Compound	System	Method	Smallest carbon-chlorine bond distance [Å]	Longest C-Cl bond [Å]	Bond distance d(C–H) [Å]	C-C internuclear distance [Å]
gaseous C2HCl3⁺	doublet, cation of: trichloroethylene	ωB97X-D3(BJ)	1.637	1.654	1.086	1.408